Q: What does GGA-PBEsol give for tetragonal CaNiPd2 in P4/mmm?
A: The bulk modulus is 115 GPa.

Q: What does r²SCAN give for monoclinic NaFe4Sb12 in P2/m?
A: The bulk modulus is 44 GPa.
In experiments on NaFe4Sb12 (filled skutterudite, Im-3), the bulk modulus is 85 GPa (compression to 9.5 GPa).